r2SCAN+SOC predicts that Cu$_{4}$AgTa (F$\bar{4}$3m) has a N(E) within ~0.2 eV of E$_{F}$ of 0.241 states/eV per atom.
GGA-PBEsol predicts that Ag$_{3}$Sb (Pmmn) ((010) in-plane biaxial strain of +0.75%) (remark: without LO-TO splitting) has a top zone-centre optical mode of 144 cm^-1.
DFT-LDA predicts that Ru$_{2}$CaS$_{5}$O (Cm) has a N(E) within ~0.4 eV of E$_{F}$ of 0.453 states/eV per atom.
WC gives ZrLi$_{3}$NaSe$_{4}$ (P$\bar{4}$3m) an elastic stiffness coefficient c$_{44}$ of 3.36 GPa, a Voigt-Reuss-Hill Poisson ratio ν$_{VRH}$ of 0.351, an isotropic aggregate V$_{P}$ of 2.990 km s⁻¹, a transverse acoustic velocity v$_{T}$ in polycrystalline form of 1.432 km s⁻¹ and an elastic Debye temperature θ$_{D}$ of 158.2 K.